## underdense amorphous InGaZnO4 of density 4.75 g/cm³, O atom (bonded to 1 In and 2 Ga at 1.85 to 2.15 Å), non-defective cell, melt-quench realization 5
HSE06 on r2SCAN geometries results
remark: such values missed their lab check; a learned potential made the glass
¹⁷O quadrupole coupling constant (C_Q): 5.52 MHz